Chevrel phase InMo6Se8 | r2SCAN | absorption of a small sphere in water (400 to 700 nm): 7.2 μm²/μm³ | absorption of a small sphere in water (700 to 1350 nm): 3.4 μm²/μm³